{"formula": "bare RuAl(110)", "case": "surface Ru atom (bonded to 6 Al and 4 Ru, and to C of the adsorbate; 0.1 Å above the adsorbate-free surface's top heavy atom; Ru-Al 2.54 to 2.64 Å, Ru-Ru 2.92 to 3.11 Å, Ru-adsorbate C 2.29 Å) beside reacted W(CO)6 (split into C4O4W (on Al and Ru) and 2 × CO (on Ru)), coverage 1.00 per nm²", "xc": "r²SCAN ΔSCF on r²SCAN+rVV10 geometries", "remark": "its lab check passed, but had no case like this; other products may be lower", "core-level Ru 3d5/2 binding-energy shift (relative to the substrate's own line) [eV]": -0.07, "initial-state part of the Ru 3d5/2 shift (relative to the substrate's own line) [eV]": 0.00, "final-state (screening) part of the Ru 3d5/2 shift (relative to the substrate's own line) [eV]": -0.07}
{"formula": "missing oxygen atom in amorphous In-Ga-Zn oxide with In, Ga and Zn in the atomic ratio 1:4:1", "case": "S5 (174-atom structural model)", "xc": "HISS + transition-state theory with r²SCAN prefactors", "remark": "a learned potential made the glass; not checked against measurements; the highest saddle's energy is only estimated", "activation energy of the defect's diffusivity (charge +2, 100 to 400 °C) [eV]": 1.90, "log10 of the diffusivity's Arrhenius prefactor in cm²/s (charge +2, 100 to 400 °C)": -0.5}
{"formula": "a shorted capacitor of wurtzite Al0.67Sc0.33N (0001) between Al(001) electrodes", "case": "8 cation planes thick, ordered alloy with zigzag chains of the rarer cation, fcc Al strained to fit the film, abrupt single-domain model, planes counted from the interface that the polarization points away from", "xc": "r²SCAN+rVV10", "remark": "not checked against measurements; an electrode reconstructed", "density of states at the Fermi level in cation plane 1 [per eV per cation]": 0.025, "density of states at the Fermi level in cation plane 2 [per eV per cation]": 0.0037, "density of states at the Fermi level in cation plane 3 [per eV per cation]": 0.00069, "density of states at the Fermi level in cation plane 4 [per eV per cation]": 0.00011, "density of states at the Fermi level in cation plane 5 [per eV per cation]": 0.00014, "density of states at the Fermi level in cation plane 6 [per eV per cation]": 0.00074}
{"formula": "atomic H adsorbed on fluorinated monoclinic HfO2(-111), with 18.3 F per nm²", "case": "coverage 0.76 per nm²", "xc": "ωB97M-V//r²SCAN+rVV10", "remark": "not checked against measurements; the surface is metastable, as it has a lower form; a bond of the surface opens", "adsorption energy (negative if bound) [eV]": -0.43, "adsorption energy (against half a free H2 molecule) [eV]": 1.92}
{"formula": "α-cristobalite SiO2(101) with 4.9 single silanols per nm²", "case": "reaction O-Si(nPr)Cl2* + H → O-Si(nPr)Cl* + HCl (ligand's removal by a hydrogen atom; following O-H* + Si(nPr)Cl3 → O-Si(nPr)Cl2* + HCl; the grafted Si is bonded to one O of the surface), 1.63 nm² cell", "xc": "r²SCAN+rVV10", "H-Cl distance at the transition state (a bond that the reaction forms) [Å]": 1.47, "Si-Cl distance at the transition state (a bond that the reaction breaks) [Å]": 2.38, "lower bound on the transition state's imaginary frequency [cm-1]": 243}
{"formula": "InGaZnO4", "sg": "P2/m", "case": "Mn on Ga's site, Ga and Zn ordered in rows, charge 0, spin 2, about Cs symmetry, nucleus: Mn with 5 O at 1.90 to 1.97 Å, part of the defect and with the most spin", "xc": "PBEsol on HSE06 geometries", "remark": "not checked against measurements", "quadrupole coupling eQVzz/h of ⁵⁵Mn [MHz]": 44.5}
{"formula": "a 4-atom Sn cluster on bare AlN(10-10)", "case": "lowest form found, unreacted with the surface", "xc": "HSE06+D3(BJ)//r²SCAN+rVV10", "remark": "the same calculation in r2SCAN+rVV10 missed its lab check; the program warned about an electronic state", "binding energy per atom against isolated adatoms (positive if bound) [eV]": 0.66, "binding energy per atom against free atoms (positive if bound) [eV]": 3.58, "energy to split into adsorbed clusters of 2 and 2 atoms [eV]": 1.35}
{"formula": "isolated Ni atom on 2×1-reconstructed Si(100) with each dimer atom capped by one Cl", "xc": "transition-state theory on rev-vdW-DF2 with r²SCAN+rVV10's prefactor", "remark": "the same calculation in r2SCAN+rVV10 missed its lab check on barriers; it lies within the top layers, so is no ordinary adatom", "rate per path of hopping in the second easiest direction (25 °C) [s⁻¹]": 3.7e-07, "rate per path of hopping in the second easiest direction (100 °C) [s⁻¹]": 0.0027, "rate per path of hopping in the second easiest direction (250 °C) [s⁻¹]": 67, "rate per path of hopping in the second easiest direction (400 °C) [s⁻¹]": 18000}
{"formula": "180° polarization domain wall on the (010) plane of orthorhombic Hf₀.₈₇₅Ce₀.₁₂₅O₂ (space group No. 29, Pca2_1)", "case": "opposite tetragonal pattern on the two sides, polar layers in registry, local Pbca structure, one random alloy configuration, 168-site supercell", "xc": "LDA on r²SCAN+rVV10 geometries", "remark": "not checked against measurements", "wall energy [mJ/m²]": -42, "mean barrier for the wall to move one step, held flat (with oxygen crossing the cation plane) [mJ/m²]": 297}
{"formula": "single Ru atom inserted into an organosilicate glass network (SiCOH) with a 2:3 ratio of methyl groups to Si atoms", "case": "in charge state 0, mean value across supercells", "xc": "DFT-r2SCAN", "remark": "the glass is a bond-switching model", "Bader charge of Ru (at the start of migration) [e]": 0.23, "net spin moment (at the start of migration) [μB]": 0, "distance from Ru to its nearest atom (at the start of migration) [Å]": 1.54, "strain energy of the glass (at the start of migration) [eV]": 7.72}
{"formula": "gaseous TiHCl⁻", "case": "quartet, anion of: chlorohydridotitanium", "xc": "ωB97X-D3(BJ)", "remark": "a ground state's spin is unsure", "Hirshfeld charge on the Ti atom [e]": -0.26, "Hirshfeld charge on the H atom [e]": -0.29, "Hirshfeld charge on the Cl atom [e]": -0.45, "Hirshfeld spin population on the Ti atom": 2.91, "Hirshfeld spin population on the H atom": 0.03, "Hirshfeld spin population on the Cl atom": 0.06}
{"formula": "Ag at the Σ5 (210)[001] symmetric tilt grain boundary in fcc Cu", "case": "one solute atom per 0.86 nm²", "xc": "DFT-PBEsol", "remark": "only its sign in r2SCAN was checked against measurements", "Rice-Wang change in the work of separation per solute atom (negative if embrittling) (solute at its most stable site on either fracture surface) [eV]": -0.21}
{"formula": "free-standing InSe monolayer with B at the Se site", "xc": "r²SCAN+rVV10 with spin–orbit coupling", "remark": "such values missed their lab check", "transition level above valence band (0/-1) [eV]": 1.13, "transition level below conduction band (0/-1) [eV]": 0.92, "transition level relative to the vacuum level (0/-1) [eV]": -5.11}
{"formula": "elementary step cyclo[CH₂CH₂CH₂CH₂CH₂CH₂CHCH]* ⟶ cyclo[CH₂CH₂CH₂CHCH₂CH₂CHCH]* + H* on the Al-terminated (001) facet of θ-phase CuAl₂", "xc": "r²SCAN+rVV10//rev-vdW-DF2", "remark": "not checked against measurements", "reaction energy (each species adsorbed separately) [eV]": 0.73}
{"formula": "amorphous Si₃N₄ with 4.3×10¹⁴ cm⁻² NH₂ and 4.3×10¹⁴ cm⁻² NH", "case": "reaction N-H* + MoCl5 → N-MoCl4* + HCl at a full inhibitor layer of benzoic acid (bound by PhCOOH + NH2* → C7H5O2* + NH3; 4.3 per nm²), less one molecule per cell,, simulation cell cross-section 1.16 nm²", "xc": "HSE06-D3(BJ)//r²SCAN+rVV10", "remark": "not checked against measurements; its edge-sharing tetrahedra may be unusually reactive; its electronic state is in doubt; one patch of a glass that a learned potential made; the slab has a lower form", "activation barrier (from the adsorbed state) [eV]": 1.86}
{"formula": "CH₂C(O)CHC(C)O adsorbed on the Ru(101̄1) surface", "xc": "rev-vdW-DF2", "shortest bond from adsorbate C to surface Ru [Å]": 2.05, "shortest bond from adsorbate O to surface Ru [Å]": 2.14, "longest C-C bond length within the adsorbate [Å]": 1.46, "longest C-O bond length within the adsorbate [Å]": 1.37}
{"formula": "pristine TiN(100)", "case": "tricarbonyl(trimethylenemethane)ruthenium adsorbed on a full inhibitor layer of HCOOH (bound by HCOOH → CHO2* + ½ H2; 5.6 per nm²), less one molecule per cell,, simulation cell cross-section 1.78 nm²", "xc": "transition-state theory on optB88-vdW//r²SCAN+rVV10", "remark": "not checked against measurements; with estimated vibrations", "Arrhenius activation energy of molecular desorption (250 °C) [eV]": 1.10, "log10 of the rate constant of molecular desorption in s⁻¹ (150 °C)": 6.2, "log10 of the rate constant of molecular desorption in s⁻¹ (250 °C)": 8.7, "log10 of the rate constant of molecular desorption in s⁻¹ (350 °C)": 10.4}
{"formula": "gas-phase dissociative electron attachment e⁻ + MoO2(OMe)2 → MoO2(OMe) + OCH3⁻", "xc": "PBE0-D3(BJ)//ωB97X-D3(BJ)", "remark": "not checked against measurements", "thermochemical threshold energy at 0 K [eV]": 2.64}
{"formula": "beta-gallium sesquioxide", "case": "Os-on-Ga substitution (Os_Ga), global-minimum configuration found for each charge state", "xc": "DFT-HSE06", "remark": "not checked against measurements", "relaxation volume (charge +1, Fermi level at the valence band top) [Å³]": 3.3, "relaxation volume (charge +1, Fermi level at the conduction band bottom) [Å³]": 10.7}
{"formula": "shorted metal-ferroelectric-metal structure of Pca2_1 Hf₀.₅Zr₀.₅O₂(001) with Ir(110) as top and bottom electrodes", "case": "8 cation planes thick, ordered alloy, fcc Ir strained to fit the film, abrupt single-domain model, polarization counted from cubic fluorite, at the interface that the polarization points toward", "xc": "r²SCAN+rVV10", "remark": "not checked against measurements", "distance from the film's outermost cations to the electrode's first plane [Å]": 2.30, "buckling of the electrode's first plane [Å]": 0.18, "Bader charge of the nearer half of the electrode [e/nm²]": -1.78, "mean Bader charge of the film's outermost O [e]": -1.21, "greatest height of the film's O beyond its outermost cations [Å]": 0.44}
{"formula": "amorphous In-Ga-Zn oxide (In:Ga:Zn = 10:1:1)", "case": "O atom (bonded to 4 In at 2.11 to 2.32 Å), defect-free, quenched sample 1", "xc": "DFT-r2SCAN", "remark": "such values missed their lab check; a learned potential made the glass", "quadrupole coupling C_Q of ¹⁷O [MHz]": 1.81, "field-gradient asymmetry η": 0.44}
{"formula": "ceria (ceric oxide)", "case": "Ba-on-Ce substitution (Ba_Ce), chemical potentials referenced to the elemental phases", "xc": "rev-vdW-DF2 with HSE06 band edges", "remark": "not checked against measurements", "formation energy with Fermi level in mid gap [eV]": 5.57, "most stable charge with Fermi level in mid gap [e]": -2}
{"formula": "the reaction CH3NH* → CH3N* + H* on Si-terminated IrSi(011) (axes b < a < c)", "xc": "rev-vdW-DF2", "N-H distance in the transition state (breaking bond) [Å]": 1.55, "magnitude of the transition state's imaginary frequency (rigid slab) [cm-1]": 1022, "net Bader charge on the adsorbate in the transition state [e]": -0.79, "zero-point correction to the forward barrier [eV]": -0.18}
{"formula": "perovskite SrTiO₃:Ba (4 Ba_Sr per 8 f.u.)", "case": "one quasi-random cell, (001) film at -1% biaxial strain, space group P42mc", "xc": "r²SCAN+rVV10", "remark": "not checked against measurements; for one orientation of the dopants", "largest displacement of O from its ideal site [Å]": 0.07}
{"formula": "gaseous SbFCl⁻", "case": "anion of: chlorofluoroantimony", "xc": "ωB97M-V//ωB97X-D3(BJ)", "remark": "a ground state's spin is unsure", "ground-state spin multiplicity": 1}
{"formula": "the gas-phase dissociative ionization e⁻ + TaF2(NH2) → TaF2⁺ + NH2 + 2 e⁻", "xc": "r²SCAN-D4//ωB97X-D3(BJ)", "remark": "not checked against measurements", "thermochemical threshold energy at 0 K [eV]": 12.31}
{"formula": "CF₂ over hydroxylated h-La₂O₃(0001) (hexagonal, 10.0 OH per nm²)", "case": "associative (non-dissociative) adsorption at 0.83 nm⁻²", "xc": "r²SCAN+rVV10", "remark": "one of several forms of this termination; the surface is metastable, as it has a lower form; at best metastable, as a reacted form is lower in r2SCAN+rVV10; a bond of the surface opens", "shortest bond from adsorbate C to surface La [Å]": 2.83, "shortest bond from adsorbate C to surface O [Å]": 1.41, "shortest hydrogen bond (O-H···F, from the surface's H to the acceptor) [Å]": 2.10, "largest change in C-F bond length on adsorption [Å]": 0.133}
{"formula": "P-4m2 Si₃Ge with 4.17% P substitution on the Si sublattice (1.5×10²¹ cm⁻³)", "case": "ordered alloy, periodic array of neutral dopants, site beside 4 Si, at the undoped r2SCAN lattice, site symmetry -42m, no spin-orbit coupling", "xc": "TASK on r²SCAN geometries", "remark": "not checked against measurements; another form is close in energy, and other methods may prefer it", "Fermi level above the conduction band edge (undoped host with as many electrons in rigid bands) [eV]": 0.611, "density of states at the Fermi level (undoped host with as many electrons in rigid bands) [per eV per cm³]": 6.1e+21}
{"formula": "H interstitial in amorphous In-Ga-Zn-O (In:Ga:Zn = 2:1:2)", "case": "S1 (161-atom structural model)", "xc": "DFT-r2SCAN", "remark": "a learned potential made the glass; not checked against measurements; the RPA puts such levels lower in energy; the trap may ionise in a larger cell", "transition level below conduction band (+1/-1, between each charge's most stable site) [eV]": -0.88}
{"formula": "polar orthorhombic (Pca21) Hf0.5Zr0.5O2 with Gd on 6.25% of the cation sites and compensating vacancies on 1.56% of the O sites", "case": "clamped to the polar phase's (111) plane at 0% biaxial strain, in its own lowest orientation, one quasi-random Hf15Zr15Gd2O63 cell", "xc": "r²SCAN+rVV10", "mean Bader charge of Gd [e]": 2.20, "mean Bader charge of Hf [e]": 2.73, "mean Bader charge of Zr [e]": 2.69, "mean Bader charge of O [e]": -1.36}
{"formula": "baddeleyite (zirconium(IV) oxide)", "case": "F-vacancy pair (F_O–V_O), charge 0, spin 1/2, on the O site with 4 Zr at a mean 2.21 Å and the O site with 3 Zr at a mean 2.09 Å, about C1 symmetry, nucleus: Zr with 7 O at 2.04 to 2.29 Å, 5.81 Å from the atom with the most spin", "xc": "DFT-HSE06", "remark": "not checked against measurements", "quadrupole coupling eQVzz/h of ⁹¹Zr [MHz]": -24.1, "field-gradient asymmetry η": 0.12}
{"formula": "COH* -> CO* + H* on PtSi(011) with Si termination, in the b < a < c setting", "xc": "rev-vdW-DF2", "remark": "the surface itself rearranges", "O-H distance in the transition state (breaking bond) [Å]": 1.29, "magnitude of the transition state's imaginary frequency (rigid slab) [cm-1]": 1224, "net Bader charge on the adsorbate in the transition state [e]": -1.04, "zero-point correction to the forward barrier [eV]": -0.20}